Calculated properties

## melt-quenched amorphous Se₀.₇₅Sb₀.₂₅
HSE06 results
remark: a learned potential made the glass; the network and its density may be an artifact of the potential
calculated band gap E_g excluding band-tail states: 1.957 eV